{"formula": "orthorhombic LaNi3Rh2", "sg": "Cmmm", "xc": "HSE06 hybrid DFT", "average DOS within approximately ±0.2 eV of the Fermi level [states/eV per atom]": 0.625}
{"formula": "orthorhombic Ti3N", "sg": "Cmmm", "case": "cell parameters taken from Ti3O", "xc": "r2SCAN meta-GGA", "average DOS within approximately ±0.2 eV of the Fermi level [states/eV per atom]": 0.583, "average vF [10⁵ m/s]": 3.104, "direction-averaged Drude plasma frequency [eV]": 3.786, "(ρλ)_avg over directions [10⁻¹⁶ Ω m²]": 13.42}
{"formula": "cubic CaPdCu4", "sg": "F-43m", "xc": "HISS", "average DOS within approximately ±0.2 eV of the Fermi level [states/eV per atom]": 0.220, "Voigt–Reuss–Hill shear modulus [GPa]": 39.05, "VRH Young's modulus [GPa]": 102.8, "single-crystal elastic constant C11 [GPa]": 140.5, "single-crystal elastic constant C12 [GPa]": 69.11, "single-crystal elastic constant C44 [GPa]": 41.46}
{"formula": "rhombohedral Ga5N2PAs2", "sg": "R3m", "case": "cell parameters taken from Al5N2PAs2", "xc": "HSE06 hybrid DFT", "average DOS within approximately ±0.2 eV of the Fermi level [states/eV per atom]": 0.052}
{"formula": "tetragonal Pd2Ni2GeSi", "sg": "P4mm", "xc": "HSE06 hybrid DFT", "average DOS within approximately ±0.2 eV of the Fermi level [states/eV per atom]": 0.123}
{"formula": "orthorhombic LaYCu2Al6", "sg": "Amm2", "xc": "HSE06 hybrid DFT", "average DOS within approximately ±0.2 eV of the Fermi level [states/eV per atom]": 0.216}
{"formula": "tetragonal MgSn3", "sg": "I4/mmm", "xc": "r2SCAN meta-GGA", "remark": "doubtful", "average DOS within approximately ±0.2 eV of the Fermi level [states/eV per atom]": 0.501, "average vF [10⁵ m/s]": 10.40}
{"formula": "monoclinic Ag2Al", "sg": "Cm", "xc": "WC", "average DOS within approximately ±0.2 eV of the Fermi level [states/eV per atom]": 0.284}
{"formula": "Ti2Se", "sg": "P63/mmc", "case": "on the lattice of Hf2Se", "xc": "DFT (PBEsol)", "average DOS within approximately ±0.2 eV of the Fermi level [states/eV per atom]": 0.821, "direction-averaged Drude plasma frequency [eV]": 1.618, "intraband plasma energy for polarisation parallel to the basal plane [eV]": 1.884, "c-axis unscreened plasma energy [eV]": 0.869, "(ρλ)_avg over directions [10⁻¹⁶ Ω m²]": 31.46, "ρλ figure of merit for basal-plane transport [10⁻¹⁶ Ω m²]": 23.73}
{"formula": "monoclinic NbIn", "sg": "P2_1/m", "xc": "r2SCAN meta-GGA", "average DOS within approximately ±0.2 eV of the Fermi level [states/eV per atom]": 0.376, "average vF [10⁵ m/s]": 4.182, "direction-averaged Drude plasma frequency [eV]": 3.290, "(ρλ)_avg over directions [10⁻¹⁶ Ω m²]": 23.50}
{"formula": "cubic Ti3W", "sg": "Pm-3n", "xc": "r2SCAN meta-GGA", "average DOS within approximately ±0.2 eV of the Fermi level [states/eV per atom]": 2.020}
{"formula": "tetragonal CaRu2P2", "sg": "I4/mmm", "xc": "BEEF-vdW", "average DOS within approximately ±0.2 eV of the Fermi level [states/eV per atom]": 0.282}
{"formula": "orthorhombic NbRuIrMo", "sg": "Pmmm", "xc": "HSEsol", "average DOS within approximately ±0.2 eV of the Fermi level [states/eV per atom]": 0.756, "average vF [10⁵ m/s]": 6.404, "Voigt–Reuss–Hill shear modulus [GPa]": 120.8, "VRH Young's modulus [GPa]": 321.4, "VRH Poisson's ratio": 0.331, "longitudinal acoustic velocity (polycrystalline average) [km s⁻¹]": 5.919}
{"formula": "rhombohedral V6Mo", "sg": "R-3", "case": "+1.5% isotropic strain within the (0001) plane", "xc": "r2SCAN meta-GGA", "average DOS within approximately ±0.2 eV of the Fermi level [states/eV per atom]": 1.412, "total energy per atom referenced to zero strain [meV per atom]": 3.236, "mean in-plane stress (negative in compression) [GPa]": 2.369}
{"formula": "hexagonal ScAl2", "sg": "P6/mmm", "xc": "DFT-LDA", "average DOS within approximately ±0.2 eV of the Fermi level [states/eV per atom]": 0.396, "average vF [10⁵ m/s]": 5.308}
{"formula": "tetragonal Ta4N3", "sg": "I4/mmm", "case": "+2.4% uniaxial strain parallel to [001]", "xc": "WC", "average DOS within approximately ±0.2 eV of the Fermi level [states/eV per atom]": 0.303}
{"formula": "tetragonal Cu3AuAl4", "sg": "P4/mmm", "case": "cell parameters taken from Rh3AuAl4", "xc": "HISS+SOC", "average DOS within approximately ±0.2 eV of the Fermi level [states/eV per atom]": 0.251}
{"formula": "Mg6GaAl", "sg": "Amm2", "xc": "DFT-LDA", "remark": "doubtful", "average DOS within approximately ±0.2 eV of the Fermi level [states/eV per atom]": 0.451}
{"formula": "tetragonal Ti3Mn2Pd", "sg": "P4/mmm", "xc": "DFT (PBEsol)", "average DOS within approximately ±0.2 eV of the Fermi level [states/eV per atom]": 0.468, "Voigt–Reuss–Hill shear modulus [GPa]": 62.15, "VRH Young's modulus [GPa]": 168.2, "single-crystal elastic constant C11 [GPa]": 339.7, "single-crystal elastic constant C12 [GPa]": 115.4, "single-crystal elastic constant C13 [GPa]": 122.9}
{"formula": "WO2", "sg": "C2/c", "xc": "HSE06+D3(BJ)", "average DOS within approximately ±0.2 eV of the Fermi level [states/eV per atom]": 0.200}
{"formula": "orthorhombic CaPdAu", "sg": "Imma", "xc": "r2SCAN meta-GGA", "average DOS within approximately ±0.2 eV of the Fermi level [states/eV per atom]": 0.299, "direction-averaged Drude plasma frequency [eV]": 4.301, "(ρλ)_avg over directions [10⁻¹⁶ Ω m²]": 19.95}
{"formula": "tetragonal TiNbN2", "sg": "I4_1/amd", "xc": "r2SCAN+rVV10", "average DOS within approximately ±0.2 eV of the Fermi level [states/eV per atom]": 0.445}
{"formula": "PtIn2", "sg": "Fm-3m", "xc": "r2SCAN+SOC", "average DOS within approximately ±0.2 eV of the Fermi level [states/eV per atom]": 0.369, "average vF [10⁵ m/s]": 11.36}
{"formula": "orthorhombic Ti2PdSi2", "sg": "Immm", "xc": "mBEEF", "average DOS within approximately ±0.2 eV of the Fermi level [states/eV per atom]": 0.683}